gas-phase reaction WI3 → WI2 + I
functional: a collision-limit estimate on CCSD(T)//PBE0-D3(BJ) with Lindemann falloff
remark: not checked against measurements
upper-limit log10 k (k in s⁻¹) at 300 °C with 100 Pa of N2 as bath gas: -13.3

In_4 cluster on the clean Ta-terminated θ-TaN(0001) surface, lowest form found, unreacted with the surface
functional: RPBE
remark: the same calculation in r2SCAN+rVV10 missed its lab check; a larger cell may hold a lower, longer shape
per-atom dissociation energy of the supported cluster into isolated adatoms: 0.22 eV
dissociation energy for loss of one atom as an isolated adatom: 0.32 eV
average energy per atom needed to remove all atoms of the cluster from the surface to vacuum as free atoms: 2.87 eV
energy required to break up into separate 2- and 2-atom clusters on the surface: 0.54 eV

gas-phase dissociation SbMe2⁻ → SbMe + CH3⁻
functional: ωB97M-V//ωB97X-D3(BJ)
remark: not checked against measurements
0 K dissociation energy: 3.08 eV

clean Cu(111), reaction Hf(OtBu)4 → Hf(OtBu)3* + OtBu* (Hf(OtBu)4 = tetrakis(tert-butoxo)hafnium) at a full inhibitor layer of pyridine (bound by pyridine → C5H4N* + ½ H2; 4.7 per nm²), 1.48 nm² cell
functional: rev-vdW-DF2//r²SCAN+rVV10
remark: not checked against measurements; a surface atom is drawn up, over an unknown barrier; from a constrained structure, not a true saddle
TS energy relative to separated reactants: 3.37 eV
reaction barrier from the adsorbed state: 4.10 eV
inhibitor-induced shift in transition-state energy (inhibited minus uninhibited surface, each at its best site): 3.72 eV

dissociation of adsorbed WO2I into WOI* and O* on Si-terminated t-WSi2(112) (tetragonal)
functional: harmonic transition-state theory on RPBE//rev-vdW-DF2
remark: the surface itself rearranges; the saddle has no imaginary mode on a rigid slab
log10 of the reverse rate constant in s⁻¹ at 300 °C, per site at unit coverages: 2.7

reaction Ru(CH3)Cp(CO)2* + O* → Ru(CH3)(CO)2* + cyclo[CH(O)CHCHCHCH]* on Ru(0001)
functional: r²SCAN+rVV10//rev-vdW-DF2
remark: this method puts whole depositions too far uphill
reaction energy relative to isolated adsorbed species, without coadsorbate interactions: 0.55 eV

non-crystalline In–Ga–Zn oxide with [In]:[Ga]:[Zn] = 2:1:3, O atom (bonded to 4 In; 3.38 Å from the defect) at interstitial H (charge -1; as a hydroxyl; nearest metals Zn at 2.5 Å, Zn at 2.6 Å, In at 2.7 Å, In at 2.9 Å and Zn at 2.9 Å)
functional: LAK on r²SCAN geometries
remark: such values missed their lab check; a learned potential made the glass; it may ionize in a larger cell; metals trap two of the electrons, and in HSE06 such forms are almost never as stable as charge +1; the sign means little, as η is near 1
electric quadrupole coupling constant C_Q of the O-17 nucleus: 1.01 MHz

α-GaN, Ga-site Pb (Pb_Ga), in its lowest form at each charge
functional: HSE06 hybrid DFT
remark: not checked against measurements
hydrostatic strain-induced shift in formation energy for charge state q = -1 at ΔV/V = -1.5%, with E_F at the valence band maximum: 311 meV
hydrostatic strain-induced shift in formation energy for charge state q = -1 at ΔV/V = +1.5%, with E_F at the valence band maximum: -310 meV
ΔE_form (-2% biaxial strain, (001) plane, q = -1, E_F at VBM): 462 meV
ΔE_form (+2% biaxial strain, (001) plane, q = -1, E_F at VBM): -706 meV
change in defect formation energy at -1% strain under uniaxial stress along [100], charge state -1, Fermi level at the VBM: 47 meV
change in defect formation energy at +1% strain under uniaxial stress along [100], charge state -1, Fermi level at the VBM: -132 meV

Al2Lu (Fd-3m), Lu vacancy
functional: RPBE + dilute-defect thermodynamics
remark: the same calculation in r2SCAN missed its lab check on diffusion in compounds
Arrhenius formation energy at 300 °C at exact stoichiometry: 1.71 eV
E_f^eff (300 °C, 0.2 at.% excess Al): 0.74 eV
E_f^eff (300 °C, 0.2 at.% excess Lu): 2.68 eV

single Ru adatom on the Co(0001) surface whose outermost layer is one-quarter Sb
functional: RPBE
remark: the same calculation in r2SCAN+rVV10 missed its lab check on metal adatoms; the adatom is metastable, as it's lower once it enters or rearranges the surface; the added element's arrangement is assumed
adsorption energy referenced to the isolated gas-phase atom (negative if bound): -3.878 eV

Ti_W in free-standing monolayer 2H-WS2
functional: rev-vdW-DF2
remark: such values missed their lab check
acceptor level (0/1-) above E_v: 0.64 eV
acceptor level (0/1-) below E_c: 1.22 eV
ε(0/-1) − E_vac: -5.29 eV
double acceptor level (1-/2-) above E_v: 1.71 eV
double acceptor level (1-/2-) below E_c: 0.16 eV
ε(-1/-2) − E_vac: -4.22 eV

nitrogen vacancy near the interface of silicon (001) with Si3N4, 2.1 Å into the amorphous Si3N4 from interface 1, at a site bonded to 3 Si, Fermi level at the VBM of Si, against N2 molecules
functional: r2SCAN meta-GGA
remark: one site in one model; not checked against measurements
formation energy (q = +1): 3.59 eV
formation energy (q = 0): 3.90 eV
formation energy (q = -1): 4.89 eV

non-crystalline In–Ga–Zn oxide with [In]:[Ga]:[Zn] = 4:2:3, O atom (of a hydroxyl; neighbours Zn at 1.94 Å (which has 5 O), In at 2.11 Å (5 O); H at 1.017 Å; 1.02 Å from the defect) at interstitial H (charge +1; as a hydroxyl; nearest metals Zn at 2.3 Å, In at 2.4 Å, Ga at 2.5 Å, Zn at 2.7 Å and In at 3.0 Å)
functional: LAK with a full core hole on r²SCAN geometries
remark: such values missed their lab check; a learned potential made the glass; includes a lasting rearrangement of the glass
O K-edge onset energy relative to that of the same atom in the defect-free cell: 1.04 eV
E_centroid(with defect) − E_centroid(without defect) for the same atom's O K-edge absorption: 1.03 eV

InGaZnO4 (P2/m, #10), O-site P (P_O), with its cations ordered, on the O site with 2 Ga + 2 Zn neighbours at a mean 2.03 Å, net spin 0 μB at charge +1 and 1 μB at charge 0, in a metastable form at charge +1
functional: r²SCAN + one-dimensional multiphonon theory with HSE06 coupling
remark: one charge is never the lowest (negative U); one vibration describes it poorly; other routes probably dominate; such values missed their lab check badly, and real capture can be far faster
electron trapping cross-section at 300 K, direct multiphonon mechanism, trap charge +1 before capture: 7.5e-22 cm²

cleavage of the Si–O bond by aqueous H2F3⁻ in the Si(OSiH3)F2-OSiH3 cluster model of SiO2, 3 further explicit waters, etchant at 1 mol/L, associative path
functional: ωB97M-V/SMD//B3LYP-D4
remark: this method missed its lab check; in ωB97M-V/SMD it lies below a neighboring minimum, so is no barrier from that side
G(TS3, H transfer) − G(isolated reactants) at 25 °C: -3.5 kJ/mol

ZnS (F-43m), intrinsic stacking fault on (111)
functional: HSE06 on r²SCAN geometries
remark: the same calculation in r2SCAN missed its lab check
fault energy per unit area: 5.6 mJ/m²